r²SCAN gives an O atom (bonded to 3 In and 1 Zn; 3.26 Å from the defect) at an O vacancy (charge 0; the missing O was bonded to 2 Ga and 3 Zn; nearest metals Zn at 1.7 Å, Ga at 1.7 Å, Ga at 2.3 Å, Zn at 2.4 Å and Zn at 2.5 Å) in reduced-density amorphous InGaZnO4 (ρ = 5.53 g cm⁻³) (remark: not checked against measurements; a learned potential made the glass; with the core hole its sign may differ) an initial-state ΔBE(O 1s) vs. the O mean in the defect-free film of 0.19 eV and an initial-state O 1s core-level binding energy shift relative to the same atom in the defect-free structure of 0.11 eV. rev-vdW-DF2//PBE0-D3(BJ) gives the gas-phase reaction Hhfac → CF3CCC(CF3)O + H2O (Hhfac: hexafluoroacetylacetone (enol), hfac: hexafluoroacetylacetonate) (remark: the same calculation in ωB97M-V missed its lab check on main-group barriers) an Eyring activation enthalpy at 298 K (single step) of 338.2 kJ/mol. transition-state theory on HSE06-D3(BJ)//r2SCAN+rVV10 gives the reaction Ru(tmm)(CO)3 → Ru(tmm)(CO)2* + CO (Ru(tmm)(CO)3 = tricarbonyl(trimethylenemethane)ruthenium) at a full inhibitor layer of acetic acid (bound by AcOH + OH* → C2H3O2* + H2O; 5.7 per nm²), less one molecule per cell, on OH-terminated wz-CoO(0001), 5.7 bridge-bonded OH per nm², a model for cobalt's native oxide (cell footprint 1.40 nm², gas pressure set to 10 Pa) (remark: not checked against measurements; with estimated vibrations) a log10 of the surface reaction rate constant relative to the adsorbed state, k in s⁻¹, T = 250 °C of -9.1. optB88-vdW//rev-vdW-DF2 predicts that CH3CH(CH3)NCH* dissociation to CH3CH(CH3)NC* + H* at the (111) surface of nickel (remark: not checked against measurements) has a reaction energy relative to isolated adsorbed species, without coadsorbate interactions of -0.19 eV. ωB97M-V//ωB97X-D3(BJ) gives the gas-phase ion-pair formation e⁻ + SiF(OEt) → Si(OEt)⁺ + F⁻ + e⁻ (remark: not checked against measurements) a minimum energy thermochemically required for the reaction at 0 K of 9.15 eV. r2SCAN+rVV10 predicts that La-doped rocksalt AlN with 8.33% of the cation sites substituted (fully relaxed, single Al44La4N48 SQS) has an effective number of nearest neighbors of Al of 5.2, an average bond length lav of Al of 2.010 Å, an effective number of nearest neighbors of La of 6.3, an average bond length lav of La of 2.424 Å, an effective number of nearest neighbors of N of 4.9 and an average bond length lav of N of 2.013 Å. r2SCAN+rVV10//rev-vdW-DF2 predicts that the (221) surface plane of nickel disilicide (Fm-3m, #225) (outer planes as cut: Ni/Si2/Ni/Si2 at depths of 0.0/0.5/0.9/1.4 Å) (remark: not checked against measurements) has an E_vac − EF of 4.8 eV. In experiments on NiSi2 (Fm-3m), the work function is 5.03 eV. optB88-vdW//rev-vdW-DF2 predicts that the CH3N(C)CHCH(O)N(CH)CH3/Co(0001) adsorption system (remark: the same calculation in rev-vdW-DF2 missed its lab check) has a reaction energy of formation from gaseous CH4, NH3, H2O and H2 of 7.39 eV. HISS gives Si on C's site in 4H-SiC (P63mc) (on the quasi-cubic site of C, net spin 1 μB at charge +1 and 0 μB at charge 0) (remark: such values missed their lab check) a full width at half maximum of the emission band at 0 K for electron capture at charge +1 of 0.46 eV. PBEsol (partly with r2SCAN force constants) + T-matrix predicts that the Cl_As defect in zinc-blende gallium(III) arsenide (charge-neutral defect, Cl displaced from the lattice site after relaxation) (remark: not checked against measurements; rough, as an atom is too loosely held to be harmonic) has a phonon frequency at the scattering resonance of 1.1 THz. GGA-PBEsol predicts that an open-type step running in the [11-2] direction on the (111) facet with nitrogen termination of titanium mononitride (Fm-3m, #225) (unreconstructed, one layer high, from the vicinal (153) surface with terraces 4.5 Å wide, lowest-energy edge termination in PBEsol at midway chemical potentials, whose least coordinated atom is N with 3 neighbours, with 1 fewer N atom per period than the crystal and its terraces would have, for the Ti atom with 5 neighbours within 2.53 Å) has a displacement u⊥ from the bulk lattice site (normal to the vicinal plane, positive outwards) of -0.05 Å, an average bond length change relative to bulk of -2.0 % and a centroid of the occupied d-projected DOS with respect to EF of -3.50 eV. DD-PBE0 on HSE06 geometries predicts that the Cr_Ga defect in monoclinic gallium(III) oxide (charge 0, spin 3/2, on the Ga site with 6 O at a mean 2.00 Å, about Cs symmetry, nucleus: Ga with 4 O at 1.83 to 1.87 Å, 3.41 Å from the atom with the most spin, mean of 2 alike) (remark: the isotropic part lacks core polarization) has an isotropic hf interaction constant a of ⁶⁹Ga of 6.19 MHz and a ⁶⁹Ga anisotropic hyperfine parameter b (A∥ = a + 2b) of 0.65 MHz.